Simulation summary

Ba3Ho4O9 (No. 155); HSE06 hybrid DFT; electronic permittivity 3.70; refractive index 1.92; birefringence 0.024; reflectance below the gap 0.100; electronic polarisability 30.4 Å³ per formula unit
Mg3CdTe4 (No. 215); r2SCAN and r2SCAN+rVV10; electronic permittivity 5.49; ionic permittivity 2.42; refractive index 2.34; birefringence 0.000; reflectance below the gap 0.161; electronic polarisability 38.5 Å³ per formula unit
Na2Cu2(P2O7)F2 (No. 15); HSE06 hybrid DFT; electronic permittivity 2.57; refractive index 1.60; birefringence 0.041; reflectance below the gap 0.054; electronic polarisability 14.3 Å³ per formula unit
La2MgMnO6 (R-3); HSE06 hybrid DFT; electronic permittivity 4.82; refractive index 2.20; birefringence 0.036; reflectance below the gap 0.140; electronic polarisability 15.6 Å³ per formula unit